Simulation summary

compound, symmetry, case, functional, remark, result
ordered Hf0.5Zr0.5O2, "Pc, No. 7", "complex of O-site F and Zr-site La, polar orthorhombic phase, Hf and Zr in alternate (001) planes, charge -1, spin 1/2, on the O site with 1 Hf and 2 Zr at a mean 2.11 Å, about C1 symmetry, nucleus: O with 2 Hf at 2.13 to 2.19 Å and 2 Zr at 2.14 to 2.17 Å, 2.17 Å from the atom with the most spin", DD-PBE0 on HSE06 geometries, this charge is never the stable one, isotropic ¹⁷O hyperfine coupling a -1.83 MHz; axial ¹⁷O hyperfine coupling b (A∥ = a + 2b) -6.49 MHz; quadrupole coupling eQVzz/h of ¹⁷O -0.84 MHz; net spin on the atom (in its Voronoi cell) 0.077 electrons
rutile titanium dioxide, -, "Ti-site Ru, charge +1, spin 3/2, about D2h symmetry, nucleus: O with 3 Ti at 1.95 to 1.97 Å, 3.55 Å from the atom with the most spin, mean of 4 alike", r²SCAN on HSE06 geometries, in a test radical the isotropic part was over 25% off the all-electron value, isotropic ¹⁷O hyperfine coupling a -0.49 MHz; axial ¹⁷O hyperfine coupling b (A∥ = a + 2b) 0.27 MHz
monoclinic hafnium oxide, "P2_1/c, No. 14", "complex of O-site N and Hf-site Y, charge -1, spin 1/2, on the O site with 4 Hf at a mean 2.20 Å, about C1 symmetry, nucleus: O with 3 Hf at 2.04 to 2.15 Å, 2.79 Å from the atom with the most spin", DD-PBE0 on HSE06 geometries, this charge is never the stable one, isotropic ¹⁷O hyperfine coupling a -8.40 MHz; axial ¹⁷O hyperfine coupling b (A∥ = a + 2b) -5.93 MHz; quadrupole coupling eQVzz/h of ¹⁷O -0.65 MHz; net spin on the atom (in its Voronoi cell) 0.034 electrons
baddeleyite (zirconia), -, "Zr-site Ta, charge 0, spin 1/2, about C1 symmetry, nucleus: O with 1 Ta at 2.01 Å and 2 Zr at 2.10 to 2.16 Å, 2.01 Å from the atom with the most spin", r²SCAN on HSE06 geometries, in a test radical the isotropic part was over 25% off the all-electron value, isotropic ¹⁷O hyperfine coupling a 1.21 MHz; axial ¹⁷O hyperfine coupling b (A∥ = a + 2b) -2.20 MHz
α-alumina, "R-3c, No. 167", "Al-site Sc, charge -1, spin 1/2, about C1 symmetry, nucleus: O with 3 Al at 1.81 to 1.95 Å and 1 Sc at 2.19 Å, 2.19 Å from the atom with the most spin, the highest in isotropic coupling's size of 3 such", HSE06, -, isotropic ¹⁷O hyperfine coupling a -7.62 MHz; axial ¹⁷O hyperfine coupling b (A∥ = a + 2b) -1.52 MHz; quadrupole coupling eQVzz/h of ¹⁷O 2.93 MHz; field-gradient asymmetry η 0.73; net spin on the atom (in its Voronoi cell) 0.019 electrons; net s spin on the atom (in its PAW sphere) 0.001 electrons
magnesium oxide (MgO), -, "complex of Mg-site Li and Mg-site Sc, charge +1, spin 1/2, about Cs symmetry, nucleus: O with 1 Sc at 2.06 Å, 4 Mg at 2.09 to 2.14 Å and 1 Li at 2.22 Å, 3.01 Å from the atom with the most spin, mean of 2 alike", PBEsol on HSE06 geometries, "HSE06, which gave the structure, may spread the hole too far", isotropic ¹⁷O hyperfine coupling a -0.30 MHz; axial ¹⁷O hyperfine coupling b (A∥ = a + 2b) -3.01 MHz; quadrupole coupling eQVzz/h of ¹⁷O -0.84 MHz; net spin on the atom (in its Voronoi cell) 0.018 electrons
monoclinic gallium oxide, -, "complex of Ga-site Ca and an O vacancy, charge 0, spin 1/2, on the O site with 3 Ga at a mean 1.91 Å and the Ga site with 6 O at a mean 2.00 Å, about C1 symmetry, nucleus: O with 3 Ga at 1.83 to 1.95 Å, 1.83 Å from the atom with the most spin", PBEsol on HSE06 geometries, this charge is never the stable one, isotropic ¹⁷O hyperfine coupling a -45.7 MHz; axial ¹⁷O hyperfine coupling b (A∥ = a + 2b) -10.1 MHz; quadrupole coupling eQVzz/h of ¹⁷O 6.59 MHz; net spin on the atom (in its Voronoi cell) 0.065 electrons
alpha-quartz silica, "P3_221, No. 154", "complex of Si-site Hf and Cu at an interstitial site, charge +2, spin 1/2, about C1 symmetry, nucleus: O with 2 Si at 1.65 to 1.66 Å and 1 Cu at 2.24 Å, 2.24 Å from the atom with the most spin", DD-PBE0 on HSE06 geometries, -, isotropic ¹⁷O hyperfine coupling a -17.5 MHz; axial ¹⁷O hyperfine coupling b (A∥ = a + 2b) -4.56 MHz; net spin on the atom (in its Voronoi cell) 0.020 electrons
tetragonal SrTiO3, I4/mcm, "Tc on Ti's site, charge 0, spin 3/2, about C1 symmetry, nucleus: O with 1 Ti at 1.92 Å, 1 Tc at 1.99 Å and 3 Sr at 2.71 to 2.78 Å, 1.99 Å from the atom with the most spin, mean of 2 alike", HSE06, some of the distortion may be the host's own, isotropic ¹⁷O hyperfine coupling a 0.51 MHz; axial ¹⁷O hyperfine coupling b (A∥ = a + 2b) 2.10 MHz; quadrupole coupling eQVzz/h of ¹⁷O -2.70 MHz; field-gradient asymmetry η 0.02; net spin on the atom (in its Voronoi cell) 0.086 electrons; net p spin on the atom (in its PAW sphere) 0.041 electrons
zircon-type hafnium silicate, -, "complex of Si-site P and Hf-site Y, charge -1, spin 1/2, about C1 symmetry, nucleus: O with 1 P at 1.68 Å and 2 Hf at 2.08 to 2.19 Å, 1.68 Å from the atom with the most spin", HSE06, this charge is never the stable one, isotropic ¹⁷O hyperfine coupling a -142 MHz; axial ¹⁷O hyperfine coupling b (A∥ = a + 2b) -27.0 MHz; quadrupole coupling eQVzz/h of ¹⁷O -4.03 MHz; field-gradient asymmetry η 0.40; net spin on the atom (in its Voronoi cell) 0.168 electrons; net s spin on the atom (in its PAW sphere) 0.016 electrons